Computed values

## AlBN<sub>2</sub> in Pmm2, at a pressure of 8 GPa
rev-vdW-DF2 results
volume: 9.4 Å3/atom

## HfFeRhIn in F-43m, at the lattice parameters of HfFeRhAl
r²SCAN results
near-Fermi-level density of states (DOS, window half-width ≈ 0.2 eV): 0.123 states/eV per atom
Hill shear modulus: 134.2 GPa
VRH-averaged elastic modulus E: 347.9 GPa
elastic tensor component C<sub>11</sub>: 431.7 GPa
elastic tensor component C<sub>12</sub>: 209.8 GPa
elastic tensor component C<sub>44</sub>: 152.4 GPa

## Cd<sub>2</sub>HgS<sub>3</sub> in Cc
HSE06 results
computed minimum direct energy gap: 1.381 eV

## TiHf<sub>2</sub>NbO<sub>8</sub> in Cm, ε = +2.4% along [001], all other strain components zero
r²SCAN results
average nearest-neighbor distance ⟨d<sub>NN</sub>⟩: 2.021 angstrom
minimum distance from Nb to its nearest neighbors: 2.005 angstrom
maximum distance from Nb to its first-shell neighbors: 2.087 angstrom

## rhombohedral lithium aluminum diselenide in R3m, #160
TASK results
remark: doubtful
harmonic mean of the directional hole effective masses: 0.848 m_0

## MnPd<sub>8</sub> in I4/mmm, -1% isotropic strain within the (110) plane
PBEsol results
computed band-gap energy: 0.00 eV

## MgZn4S4Se in Imm2
PBEsol results
bulk modulus B<sub>0</sub>: 71 GPa

## SiCl<sub>3</sub> in R-3, at a pressure of 1 GPa
HSE06+D3 results
volume: 27.7 Å3/atom

## Cs<sub>2</sub>NaLi<sub>2</sub>Br<sub>5</sub> in C2/m
PBEsol results
volume: 31.6 Å3/atom

## Co<sub>6</sub>Pd<sub>5</sub>Ni in Immm
r²SCAN results
density: 10.18 g/cc
average nearest-neighbor distance ⟨d<sub>NN</sub>⟩: 2.569 angstrom
lattice parameter a: 3.529 angstrom
cell length b: 7.531 angstrom
c: 11.59 angstrom
average Co-site bond length (12 nearest neighbors): 2.632 angstrom

## Ge5STe4 in Imm2
MACE-MPA-0 (machine-learned potential) results
formation energy per atom: -0.11 eV atom⁻¹

## Ba2AgCuTe2F2 in P-4m2
r²SCAN results
electron effective mass: 0.34 m_0

## Zr<sub>6</sub>SiAs<sub>2</sub> in P-62m
WC results
near-Fermi-level density of states (DOS, window half-width ≈ 0.2 eV): 0.361 states/eV per atom

## Pb<sub>3</sub>Cd<sub>2</sub>S<sub>5</sub> in C2/m
r²SCAN results
computed band-gap energy: 1.17 eV

## SrScS<sub>2</sub> in Imma, P-1 configuration
MVS results
near-Fermi-level density of states (DOS, window half-width ≈ 0.4 eV): 0.423 states/eV per atom

## Co<sub>2</sub>Rh<sub>3</sub>Pt<sub>2</sub> in C2/m
r²SCAN results
formation energy per atom: -0.05 eV atom⁻¹

## L12-ordered Cu<sub>3</sub>Ag
HSE06 results
remark: doubtful
mean magnitude of the group velocity on the Fermi surface: 11.66 10⁵ m/s

## Sc4ZrN5 in I4/m, -0.5% biaxial strain in the (100) plane
PET-MAD-S 1.6 (machine-learned potential) results
strain energy per atom: 0.921 meV/atom
mean in-plane normal stress in the tension-positive convention: -2.557 GPa

## Ta<sub>5</sub>Ga<sub>3</sub> in I4/mcm, +1.6% isotropic strain within the (110) plane
PBEsol results
near-Fermi-level density of states (DOS, window half-width ≈ 0.4 eV): 0.617 states/eV per atom
strain energy per atom: 9.566 meV/atom
mean in-plane normal stress in the tension-positive convention: 5.736 GPa

## Li<sub>2</sub>MgSiS<sub>4</sub> in I-4, -1% isotropic strain within the (001) plane
PBEsol results
strain energy per atom: 0.521 meV/atom
mean in-plane normal stress in the tension-positive convention: -0.380 GPa

## Hf<sub>2</sub>Zr<sub>4</sub>RuSn<sub>2</sub> in Amm2
MACE-MPA-0 (machine-learned potential) results
remark: doubtful: it relaxed to a cell whose proportions differ from the given one's by over 8%; without LO-TO splitting
highest-frequency Γ mode without LO–TO splitting: 168 cm^-1

## SrCa<sub>5</sub>Pt<sub>3</sub>Li<sub>3</sub> in Cm, at a pressure of 1 GPa
r²SCAN results
remark: doubtful: the average over energy may be far from the value at the Fermi level itself, and can even change the other way
near-Fermi-level density of states (DOS, window half-width ≈ 0.4 eV): 0.518 states/eV per atom

## C<sub>12</sub>H<sub>10</sub>Cl<sub>2</sub>HgN<sub>2</sub>O<sub>4</sub> in P-1
r2SCAN+D3(BJ) results
computed band-gap energy: 2.48 eV

## Zn4Pd6SnPb in C2/m
PBEsol results
computed band-gap energy: 0.00 eV

## Ti<sub>2</sub>WAl<sub>2</sub> in C2/m, -2.4% isotropic strain within the (001) plane
r²SCAN results
near-Fermi-level density of states (DOS, window half-width ≈ 0.2 eV): 0.593 states/eV per atom
strain energy per atom: 18.36 meV/atom
mean in-plane normal stress in the tension-positive convention: -8.069 GPa

## Ac<sub>2</sub>SiI<sub>2</sub> in P-3m1, +1% isotropic strain within the (0001) plane
r2SCANh results
computed minimum direct energy gap: 1.010 eV

## Ba<sub>2</sub>ZnTeO<sub>6</sub> in R-3m
PBEsol results
formation energy per atom: -2.11 eV atom⁻¹

## Cd<sub>2</sub>HgTe<sub>3</sub> in I4/mmm
LDA results
remark: doubtful: it includes the strain energy of another functional's geometry
formation energy per atom: -0.16 eV atom⁻¹

## Na2MgZnF6 in R3
HSE06 results
computed band-gap energy: 7.35 eV

## ordered Si<sub>1.5</sub>Ge<sub>0.5</sub>C in C222
AM05 results
remark: doubtful: it includes the strain energy of another functional's geometry
formation energy per atom: 0.21 eV atom⁻¹

## CoFeBi<sub>2</sub>O<sub>8</sub> in Cmmm, at a pressure of 3 GPa
SevenNet-0 (machine-learned potential) results
volume: 12.3 Å3/atom

## Ga2Ge2O7 in C2/c
r²SCAN results
electron effective mass: 0.31 m_0